HSE06 predicts that SrCF (C2/m) has an effective mass of electrons of 0.84 mₑ.
SCAN+rVV10 gives BiScS3 (R3c) ((0001) in-plane biaxial strain of +2%) (remark: doubtful) an effective mass of electrons of 0.66 mₑ.
SCAN predicts that Si2CO6 (C222) has an effective mass of electrons of 0.54 mₑ.
PBEsol gives Nb3Bi4LiO14 (C2/c) (shear strain of +3% between the [001] and [010] directions) an effective mass of electrons of 1.25 mₑ.
r2SCAN+rVV10 gives β-Si3N4 (-2.4% strain applied along the [0001] axis) (remark: doubtful) an effective mass of electrons of 0.68 mₑ. Experiment gives Si3N4 (amorphous) an electron mass of 0.5 m_e (film, approximate value).
PBEsol predicts that Bi2GeO5 (Cmc21) (-3.6% uniaxial strain along [010], other dimensions held) has an effective mass of electrons of 0.47 mₑ.
r2SCAN+D3(BJ) predicts that ReVMo2S8 (Imm2) ((010) in-plane biaxial strain of +2.4%) (remark: doubtful: the gap is so narrow that the bands may be inverted) has an effective mass of electrons of 0.77 mₑ.
PBEsol gives pyrochlore Ta2Ca2O7 (+1% strain applied along the [110] axis) an effective mass of electrons of 0.69 mₑ.
rVV10 predicts that TaTl2NaSe4 (I-42m) has an effective mass of electrons of 0.78 mₑ.
LDA gives SnMg4SiO8 (P3m1) (+2% strain applied along the [1-100] axis) an effective mass of electrons of 0.42 mₑ.
r2SCAN gives PbHgMg4Se4Te2 (Cm) (+3% biaxial strain in (010), no Poisson relaxation) an effective mass of electrons of 0.27 mₑ.
HSE06 gives H2Ca2O3 (P-3m1) (-0.8% uniaxial strain along [11-20]) an effective mass of electrons of 0.50 mₑ.
HSE06 predicts that AgLiB2S4 (I-4) (shear strain of +2.25% between the [110] and [001] directions) has an effective mass of electrons of 0.42 mₑ.
r2SCAN+rVV10 gives ScGe2SbTe5 (P3m1) (remark: doubtful: two programs disagree under rev-vdW-DF2) an effective mass of electrons of 0.38 mₑ.
r2SCAN predicts that C6HCl2N3O6 (C2) (pressurized to 1.5 GPa) (remark: doubtful) has an effective mass of electrons of 5.60 mₑ.
PBEsol gives Al2AgLiSe4 (I-4) an effective mass of electrons of 0.18 mₑ.
GLLB-SC gives WMoZrO8 (Cm) (+0.75% strain applied along the [010] axis) (remark: doubtful) an effective mass of electrons of 1.25 mₑ.
MS-B86bl gives LuHBrI (P-3m1) an effective mass of electrons of 0.76 mₑ.
rev-vdW-DF2 gives ZrSn2S6 (P-3m1) an effective mass of electrons of 0.60 mₑ.
SCAN+rVV10 predicts that CuCN (P6mm) ((11-20) in-plane biaxial strain of -1.2%) (remark: doubtful) has an effective mass of electrons of 0.28 mₑ.
rev-vdW-DF2 predicts that InAlSi2S6 (P312) has an effective mass of electrons of 0.22 mₑ.
PBEsol predicts that ZnCdMg2O4 (P3m1) (+2.4% biaxial strain in (0001), no Poisson relaxation) has an effective mass of electrons of 0.23 mₑ.
r2SCAN gives BeCd5S3Te3 (Cm) an effective mass of electrons of 0.15 mₑ.
HSE06 predicts that BeO2 (Pa-3) has an effective mass of electrons of 1.42 mₑ.
r2SCAN gives Ga2ZnAg2S5 (Cm) ((001) in-plane biaxial strain of -1.5%) an effective mass of electrons of 0.18 mₑ.
GLLB-SC gives CdPb5SeTe5 (P3m1) ((0001) in-plane biaxial strain of -0.8%) an effective mass of electrons of 0.22 mₑ.
r2SCAN+D3(BJ) predicts that C2HgN2Se2 (C2/m) (pressurized to 0.5 GPa) has an effective mass of electrons of 0.73 mₑ.
PBEsol gives Pb2Zn5S7 (R3m) (remark: doubtful: the gap is so narrow that the bands may be inverted) an effective mass of electrons of 0.97 mₑ.
r2SCAN predicts that Sr2CdO3 (C2/m) has an effective mass of electrons of 0.32 mₑ.
r2SCAN+rVV10 gives InIrZrMg (F-43m) an effective mass of electrons of 1.07 mₑ.
r2SCAN gives VNa2RbO4 (I-42m) an effective mass of electrons of 2.33 mₑ.
r2SCAN+D3(BJ) predicts that CaS2C2O6H6 (R-3) has an effective mass of electrons of 0.79 mₑ.